The reaction Hf(NMe2)4 → Hf(NMe2)3* + NMe2* (Hf(NMe2)4 = tetrakis(dimethylamido)hafnium) at a full inhibitor layer of (dimethylamino)trimethylsilane (bound by SiMe3(NMe2) + H* → SiC3H9* + C2H7N; 3.1 per nm²) on surface-hydroxylated ($\bar{1}$11)-oriented monoclinic HfO$_{2}$ carrying 2.3 terminally bound and 2.3 bridged OH per nm² (1.31 nm² cell) was studied in r2SCAN+rVV10 (remark: not checked against measurements; from a constrained structure, not a true saddle), where its transition-state energy (relative to the separated reactants) equals 3.81 eV, its activation barrier (from the adsorbed state) equals 4.47 eV and its shift of the transition-state energy by the inhibitor (inhibited less uninhibited surface, each at its best site) equals 6.09 eV.
Within transition-state theory on r2SCAN+rVV10, H2O adsorbed on a full inhibitor layer of ethanol (bound by EtOH → C2H5O* + ½ H2; 4.2 per nm²) on Pt (111), bare (1.67 nm² cell) (remark: this method missed its lab check on layers' densities and losses) is found to have a Arrhenius activation energy of molecular desorption (250 °C) of 0.65 eV, a log10 of the prefactor of molecular desorption in s⁻¹ (250 °C) of 16.2, a log10 of the rate constant of molecular desorption in s⁻¹ (150 °C) of 8.4, a log10 of the rate constant of molecular desorption in s⁻¹ (250 °C) of 9.9, a log10 of the rate constant of molecular desorption in s⁻¹ (350 °C) of 10.9 and a log10 of the rate constant of molecular desorption in s⁻¹ (450 °C) of 11.6.
Within transition-state theory on rev-vdW-DF2//r2SCAN+rVV10, the reaction InMe3 → InMe2* + Me* (InMe3 = trimethylindium) at a full inhibitor layer of butanethiol (bound by BuSH → C4H9S* + ½ H2; 5.6 per nm²), less one molecule per cell, on bare TiN(100) (1.78 nm² cell, gas at 10 Pa) (remark: not checked against measurements; from a constrained structure, not a true saddle; its electronic state is in doubt; other bonds change too; the inhibitors move aside, over an unknown barrier; the product can fall back, so it assumes a further step that takes 1 s; the reference layer relaxed to a lower form; the top may be a constrained point on the way into the layer; with estimated vibrations) is found to have a log10 of the net rate per site in s⁻¹, ignoring competing reactions (150 °C) of -19.2, a log10 of the net rate per site in s⁻¹, ignoring competing reactions (250 °C) of -18.3 and a log10 of the net rate per site in s⁻¹, ignoring competing reactions (350 °C) of -17.6.
The reaction Ru(dmbd)(CO)3 → Ru(dmbd)(CO)2* + CO (Ru(dmbd)(CO)3 = tricarbonyl(2,3-dimethylbutadiene)ruthenium) on Si(100)-(2×1), with one OH and one H on each dimer, and every OH on the same side of the row (1.18 nm² cell, gas at 10 Pa) was studied in transition-state theory on rev-vdW-DF2//r2SCAN+rVV10 (remark: this method missed its lab check on sticking probabilities; with estimated vibrations), where its Arrhenius activation energy of the reaction from the adsorbed state (250 °C) equals 1.68 eV, its log10 of the rate constant of the reaction from the adsorbed state in s⁻¹ (250 °C) equals -3.0, its log10 of the reverse rate constant in s⁻¹ (250 °C) equals 10.8 and its log10 of the reaction probability per collision (250 °C) equals -16.2.
Within r2SCAN+rVV10, the reaction Ru(chd)(cymene·H)* + H2 → Ru(cymene·H)(H2)* + chd on amorphous WO3 with 4.1 OH per nm² (a model of tungsten's native oxide), carrying the product of O-H* + Ru(cymene)(chd) → O-Ru(chd)(cymene·H)* (1.46 nm² cell) (remark: not checked against measurements; one patch of a glass that a learned potential made) is found to have a reaction energy (from the separated reactants to the separated products) of 0.85 eV.
Tetrakis(dimethylamido)hafnium adsorbed on a full inhibitor layer of diethyl disulfide (bound by Et2S2 → 2 C2H5S*; 2.5 per nm²) on Ru (0001), bare (1.57 nm² cell) was studied in rev-vdW-DF2//r2SCAN+rVV10 (remark: not checked against measurements), where its molecular adsorption energy (negative if bound) equals -0.59 eV.
The reaction Ge-H* + Ru(tmm)(CO)3 → Ge-Ru(CO)3(tmm·H)* (Ru(tmm)(CO)3 = tricarbonyl(trimethylenemethane)ruthenium) at a full inhibitor layer of (dimethylamino)trimethylsilane (bound by SiMe3(NMe2) + H* → SiC3H9* + C2H7N; 3.3 per nm²) on Si$_{0.5}$Ge$_{0.5}$(100) with OH on each dimer's Si and H on its Ge, on alternate sides of the row (1.22 nm² cell, gas at 10 Pa) was studied in transition-state theory on ωB97M-V//r2SCAN+rVV10 (remark: not checked against measurements; a structure isn't fully relaxed; from a constrained structure, not a true saddle; one random arrangement of the alloy; with estimated vibrations), where its Arrhenius activation energy of the reaction from the adsorbed state (250 °C) equals 4.51 eV, its log10 of the rate constant of the reaction from the adsorbed state in s⁻¹ (250 °C) equals -30.6 and its log10 of the reaction probability per collision (250 °C) equals -44.2.
Within transition-state theory on optB88-vdW//r2SCAN+rVV10, the reaction Hf(NMe2)4 → C8H23HfN4* + H* (by C-H scission; Hf(NMe2)4 = tetrakis(dimethylamido)hafnium) at a full inhibitor layer of butylsilane (bound by SiH3(nBu) → SiC4H11* + ½ H2; 4.7 per nm²) on W (110), bare (1.48 nm² cell, gas at 10 Pa) (remark: not checked against measurements; a product has no bond to the surface, and might desorb; assumes that the H is carried off; with estimated vibrations) is found to have a log10 of the net rate per site in s⁻¹, ignoring competing reactions (150 °C) of -27.9, a log10 of the net rate per site in s⁻¹, ignoring competing reactions (250 °C) of -23.9 and a log10 of the net rate per site in s⁻¹, ignoring competing reactions (350 °C) of -21.1.
Within r2SCAN+rVV10, HfCl4 adsorbed on a full inhibitor layer of butanethiol (bound by BuSH + OH* → C4H9S* + H2O; 5.8 per nm²) on hydroxylated hexagonal La2O3(0001), with 10.0 OH per nm² (1.20 nm² cell) (remark: the slab has a lower form; the surface has many forms, and lower ones may exist) is found to have a shortest distance from the molecule's Hf to an inhibitor's C of 3.71 Å, a height of the precursor's Hf above the undisturbed layer's top heavy atom of 3.0 Å and a net Bader charge of the adsorbed molecule of 0.00 e.
Within r2SCAN+rVV10, (cyclopentadienyl)indium adsorbed on a full inhibitor layer of (dimethylamino)trimethylsilane (bound by SiMe3(NMe2) → SiC5H14N* + ½ H2; 2.0 per nm²), less one molecule per cell, on Mo (110), bare (1.54 nm² cell) is found to have a shortest distance from the molecule's In to the surface's Mo of 2.67 Å, a height of the precursor's In above the undisturbed layer's top heavy atom of -2.5 Å and a net Bader charge of the adsorbed molecule of -0.81 e.
The reaction Ru(tmm)(CO)3 → C7H5O3Ru* + H* (by C-H scission, and then H2O leaves to the gas; Ru(tmm)(CO)3 = tricarbonyl(trimethylenemethane)ruthenium) at a full inhibitor layer of ethanol (bound by EtOH + OH* → C2H5O* + H2O; 5.7 per nm²), less one molecule per cell, on wurtzite CoO(0001) with 5.7 bridging OH per nm² (a model of cobalt's native oxide) (1.40 nm² cell, gas at 10 Pa) was studied in transition-state theory on rev-vdW-DF2//r2SCAN+rVV10 (remark: not checked against measurements; from a constrained structure, not a true saddle; other bonds change too; the inhibitors move aside, over an unknown barrier; this method nearly closes the oxide's gap; with estimated vibrations), where its log10 of the reverse rate constant in s⁻¹ (250 °C) equals 6.3.
Tetrakis(dimethylamido)hafnium adsorbed on a full inhibitor layer of benzoic acid (bound by PhCOOH + NH2* → C7H5O2* + NH3; 4.3 per nm²) on non-crystalline Si$_{3}$N$_{4}$ with 4.3 surface NH$_{2}$ and 4.3 surface NH per square nanometer (1.16 nm² cell, gas at 10 Pa) was studied in transition-state theory on optB88-vdW//r2SCAN+rVV10 (remark: not checked against measurements; one patch of a glass that a learned potential made; the slab has a lower form; with estimated vibrations), where its log10 of the equilibrium fractional coverage by the intact molecule, ignoring reactions (250 °C) equals -6.4.
The reaction Ru(C5H5)(CO)2* + H2 → RuH(C5H5)(CO)2* + H* (with that H on an atom that held the fragment, and then RuC7H6O2 leaves to the gas) on amorphous Ta$_{2}$O$_{5}$ (4.7 OH nm⁻²) after the ligand exchange O-H* + RuCpEt(CO)2 → O-Ru(C$_{5}$H$_{5}$)(CO)$_{2}$* + C$_{2}$H$_{6}$ (1.27 nm² cell, gas at 10 Pa) was studied in transition-state theory on optB88-vdW//r2SCAN+rVV10 (remark: not checked against measurements; one patch of a glass that a learned potential made; the slab has a lower form), where its Arrhenius activation energy of the reaction from the adsorbed state (250 °C) equals 1.27 eV, its log10 of the rate constant of the reaction from the adsorbed state in s⁻¹ (250 °C) equals -0.6, its log10 of the reverse rate constant in s⁻¹ (250 °C) equals 0.0, its Arrhenius activation energy of desorption of the gaseous product (250 °C) equals 1.04 eV, its log10 of the rate constant of desorption of the gaseous product in s⁻¹ (250 °C) equals 8.8 and its log10 of the reaction probability per collision (250 °C) equals -13.6.
The reaction Co(C5H5)* + H2 → CoH(C5H5)* + H* (with that H on an atom that held the fragment) on amorphous Al$_{2}$O$_{3}$ carrying chemisorbed O-Co(C$_{5}$H$_{5}$)* (from CoCp2 + O-H*, CpH eliminated), 7.2 OH per nm² (1.11 nm² cell) was studied in rev-vdW-DF2//r2SCAN+rVV10 (remark: not checked against measurements; its electronic state is in doubt; one patch of a glass that a learned potential made; the precursor's own reaction is doubtful; the product is barely a minimum; the reference surface isn't in its lowest form; the slab has a lower form), where its reaction energy (from the separated reactants to the adsorbed products) equals 0.23 eV.
Hydridodimethylaluminium adsorbed on a full inhibitor layer of butanethiol (bound by BuSH → C4H9S* + ½ H2; 6.1 per nm²) on Cu (111), bare (1.48 nm² cell) was studied in transition-state theory on optB88-vdW//r2SCAN+rVV10 (remark: not checked against measurements; with estimated vibrations), where its log10 of the rate constant of molecular desorption in s⁻¹ (150 °C) equals 12.1 and its log10 of the rate constant of molecular desorption in s⁻¹ (250 °C) equals 12.8.
The reaction Ru(tmm)(CO)3 → Ru(tmm)(CO)2* + CO (Ru(tmm)(CO)3 = tricarbonyl(trimethylenemethane)ruthenium) on Ge(100)-(2×1):H with one H per dimer atom (1.28 nm² cell, gas at 10 Pa) was studied in transition-state theory on HSE06-D3(BJ)//r2SCAN+rVV10 (remark: r2SCAN+rVV10 missed its lab check on sticking probabilities; with estimated vibrations), where its log10 of the net rate per site in s⁻¹, ignoring competing reactions (150 °C) equals -12.4, its log10 of the net rate per site in s⁻¹, ignoring competing reactions (250 °C) equals -9.9, its log10 of the net rate per site in s⁻¹, ignoring competing reactions (350 °C) equals -8.1 and its log10 of the net rate per site in s⁻¹, ignoring competing reactions (450 °C) equals -6.9.
Within rev-vdW-DF2//r2SCAN+rVV10, the reaction HfCp(OMe)3 → Hf(OMe)3* + C5H5* (HfCp(OMe)3 = (cyclopentadienyl)trimethoxohafnium) on Ru(0001) surface covered by disordered RuO$_{2}$ with 3.8 OH/nm² (Ru native-oxide model) (1.57 nm² cell) (remark: not checked against measurements; its electronic state is in doubt; one patch of a glass that a learned potential made) is found to have a reaction energy (from the separated reactants to the adsorbed products, with the surface annealed) of -1.96 eV.
Within RPBE//r2SCAN+rVV10, tetrakis(ethylmethylamido)hafnium adsorbed on clean TiC(100) (1.21 nm² cell) (remark: not checked against measurements; crowded by its periodic images) is found to have a molecular adsorption energy (negative if bound) of 1.43 eV.
The reaction O-H* + Ru(EtCp)2 → O-Ru(EtCp)* + EtCpH (Ru(EtCp)2 = bis(ethylcyclopentadienyl)ruthenium) at a full inhibitor layer of acetic acid (bound by AcOH + OH* → C2H3O2* + H2O; 3.4 per nm²), less one molecule per cell, on a-SiO$_{2}$ (4.1 OH/nm²) (1.45 nm² cell, gas at 10 Pa) was studied in transition-state theory on optB88-vdW//r2SCAN+rVV10 (remark: not checked against measurements; one patch of a glass that a learned potential made; the slab has a lower form; with estimated vibrations), where its log10 of the rate constant of desorption of the gaseous product in s⁻¹ (250 °C) equals 8.4.
Within transition-state theory on rev-vdW-DF2//r2SCAN+rVV10 (no better than guessing on published processes), the initial uptake of MoF6 with no inhibitor on TiN(111), with a full layer of NH in the places of the next N versus amorphous Si3N4 with 4.3 NH2 and 4.3 NH per nm² (precursor at 10 Pa) (remark: this method missed its lab check on sticking probabilities; first steps on ideal surfaces, not a film's selectivity; one patch of a glass that a learned potential made; the limits are for a further step that takes 1 s or no time; the slab has a lower form; this approach missed its lab check on selectivity; uptake on NH-covered TiN may be too high) is found to have a lower limit of log10 of the uptake rate on NH-covered TiN over that on Si3N4 (250 °C) of -3.3, a lower limit of log10 of the uptake rate on NH-covered TiN over that on Si3N4 (400 °C) of -2.3, a upper limit of log10 of the uptake rate on NH-covered TiN over that on Si3N4 (250 °C) of 2.2 and a upper limit of log10 of the uptake rate on NH-covered TiN over that on Si3N4 (400 °C) of 2.9.
HfCl4 adsorbed on a full inhibitor layer of bis(dimethylamino)dimethylsilane (bound by SiMe2(NMe2)2 + H* → SiC4H12N* + C2H7N; 1.4 per nm²), less one molecule per cell, on Cu2O(100) with 5.6 bridging OH per nm² (a model of copper's native oxide) (1.43 nm² cell) was studied in HSE06-D3(BJ)//r2SCAN+rVV10 (remark: not checked against measurements), where its molecular adsorption energy (negative if bound) equals -2.01 eV.
Within r2SCAN+rVV10, tricarbonyl(trimethylenemethane)ruthenium adsorbed on a full inhibitor layer of aniline (bound by aniline + OH* → C6H6N* + H2O; 4.3 per nm²) on a-InGaZnO$_{4}$ (6.9 OH/nm²) (1.16 nm² cell) (remark: one patch of a glass that a learned potential made; the slab has a lower form) is found to have a shortest distance from the molecule's H to an inhibitor's H of 2.16 Å, a height of the precursor's Ru above the undisturbed layer's top heavy atom of 1.3 Å and a net Bader charge of the adsorbed molecule of -0.03 e.
H2 adsorbed on a full inhibitor layer of pyridine (bound by pyridine → C5H4N* + H*; 3.8 per nm²) on bare C54-TiSi2(001) (1.57 nm² cell) was studied in r2SCAN+rVV10 (remark: the slab has a lower form), where its shortest distance from the molecule's H to the surface's Ti equals 1.92 Å, its elongation of the molecule's most stretched H-H bond on adsorption equals 10 % and its net Bader charge of the adsorbed molecule equals -0.16 e.
The reaction RuCpEt(CO)2 → C9H9O2Ru* + H* (by C-H scission; RuCpEt(CO)2 = dicarbonyl(cyclopentadienyl)(ethyl)ruthenium) on Co (0001), bare (0.84 nm² cell) was studied in r2SCAN+rVV10 (remark: not checked against measurements), where its reaction energy (from the separated reactants to the adsorbed products) equals -2.07 eV.